{"compound": "trigonal InGe14Si3", "space_group": "P3", "system": "dopants far apart", "method": "DFT (PBEsol)", "remark": "doubtful: the cell, or its vacuum, may be too small for this result", "E_int of the pair (< 0 for attraction) [eV]": 0.118}
{"compound": "TiSi", "space_group": "Cmmm", "system": "(100) surface, 3.6 Å film", "method": "BLYP", "remark": "doubtful: it includes the strain energy of another functional's geometry", "specific surface energy [J/m²]": 0.94}
{"compound": "GaAl2", "system": "(001) film, approx. thickness: 9 Å, orientation: {111} (parent cubic basis), substitution: Sn for outermost Al", "method": "DFT (PBE)", "mean nearest-neighbour (NN) spacing [Å]": 2.827, "thickness between the outermost atoms [Å]": 10.23, "separation between a replacement atom and the closest atom in the rest of the thin film [Å]": 2.850}
{"compound": "orthorhombic MnCoAs", "space_group": "Pmm2", "method": "PET-OMat-S (machine-learned potential)", "remark": "without LO-TO splitting", "highest optical phonon frequency at Γ [cm^-1]": 302}
{"compound": "monoclinic ordered ZnS0.5Se0.5(010) surface", "space_group": "Cm", "system": "3.9 Å slab", "method": "DFT (PBE)", "remark": "doubtful: it includes the strain energy of another functional's geometry", "specific surface energy [J/m²]": 0.37}
{"compound": "orthorhombic Ga2NAs", "space_group": "Pmc2_1", "method": "PET-OMat-S (machine-learned potential)", "atomic volume [A^3/atom]": 17.0}
{"compound": "HfRu", "system": "(110) film, about 11 Å thick, with Be for the outermost Hf", "method": "r2SCAN meta-GGA", "density of states N(E) averaged over approximately EF ± 0.2 eV [states/eV per atom]": 0.432}
{"compound": "rhombohedral Mg2Zn5O7", "space_group": "R3m", "system": "neutral oxygen vacancy (site 6 of 7), vs. pure elements, 42 atoms/cell", "method": "r2SCAN meta-GGA", "defect formation enthalpy ΔHf [eV]": 4.71}
{"compound": "trigonal Ga2AlP3(11-20) surface", "space_group": "P3m1", "system": "5.8 Å slab", "method": "PBE+D3", "remark": "doubtful: it includes the strain energy of another functional's geometry", "specific surface energy [J/m²]": 1.07}
{"compound": "rhombohedral vanadium(III) fluoride", "space_group": "R-3c", "method": "rSCAN", "calculated bandgap [eV]": 0.00}
{"compound": "P-gold(I) bromide", "system": "sheet, thickness of 2 layers", "method": "DFT-LDA", "E_vac − E_VBM [eV]": 5.29}
{"compound": "orthorhombic Si2CN4(100) surface", "space_group": "Aea2", "system": "8.3 Å slab", "method": "DFT-LDA", "E_vac − E_CBM [eV]": 3.35}
{"compound": "ferroelectric sodium nitrite(010) surface", "system": "11.0 Å slab", "method": "DFT (PBE)", "mean nearest-neighbour (NN) spacing [Å]": 1.556, "film thickness measured between the outermost atomic centers [Å]": 10.30, "shortest nearest-neighbor distance [Å]": 1.249}
{"compound": "tetragonal ordered ReW0.5Mo0.5O6", "space_group": "P4mm", "method": "DFT (PBEsol)", "remark": "doubtful: the cell and its end members may not have kept one structure", "alloy formation enthalpy from the P4mm parent compounds W3MoO12 and Re3MoO12 [meV atom⁻¹]": 5.924}
{"compound": "trigonal Hg3Zn3S4Se2", "space_group": "P3m1", "system": "bromine on the selenium site (next to 4 Hg), 1/6 substitution", "method": "PET-MAD-S 1.6 (machine-learned potential)", "energy of substitution [eV]": -0.42}
{"compound": "BiSbSeTe2", "space_group": "R3m", "system": "sheet, 1 layer", "method": "revPBE+D3(BJ)", "formation energy per atom [eV atom⁻¹]": -0.14}
{"compound": "tetragonal Ba2Sr4PbSnO2", "space_group": "P-4m2", "method": "SevenNet-0+D3(BJ) (machine-learned potential)", "G_Hill [GPa]": 20.69, "VRH-averaged elastic modulus E [GPa]": 53.69, "ω_max(Γ) of the simulation cell [cm^-1]": 308.7, "alloy formation enthalpy from the P4/mmm parent compounds Sr6PbSnO2 and Ba6PbSnO2 [meV atom⁻¹]": 16.93, "Poisson's ratio (Voigt–Reuss–Hill average)": 0.297, "polycrystalline longitudinal sound velocity [km s⁻¹]": 3.582}
{"compound": "monoclinic ordered Ga0.5Al0.5N(010) surface", "space_group": "Cm", "system": "7.9 Å slab", "method": "HSE06@PBE", "calculated bandgap [eV]": 3.32}
{"compound": "β-tin nitride", "space_group": "P6_3/m", "method": "DFT (PBE)", "formation energy per atom [eV atom⁻¹]": 0.33}
{"compound": "chalcopyrite silver gallium sulfide(110) surface", "system": "4.1 Å slab", "method": "DFT (PBE)", "E_vac − E_CBM [eV]": 3.84}
{"compound": "cubic sodium auride", "space_group": "Pm-3m", "method": "r2SCAN meta-GGA", "density of states N(E) averaged over approximately EF ± 0.4 eV [states/eV per atom]": 0.164, "enthalpy of mixing ΔH_mix with respect to pure Im-3m gold and Im-3m sodium [meV atom⁻¹]": -301.1}
{"compound": "monoclinic W2ZrMoTe8", "space_group": "Pm", "method": "optB88-vdW", "calculated bandgap [eV]": 0.00}
{"compound": "trigonal Cs3BiSbBr9", "space_group": "P3m1", "system": "neutral bromine vacancy (next to 1 Sb), 28-atom host supercell", "method": "HSE06@PBE", "remark": "doubtful", "calculated maximum bandgap in the neighbourhood of the Fermi energy [eV]": 1.270}
{"compound": "Sn3MgO4", "system": "sheet", "method": "r2SCAN meta-GGA", "CBM effective mass [m0]": 0.65}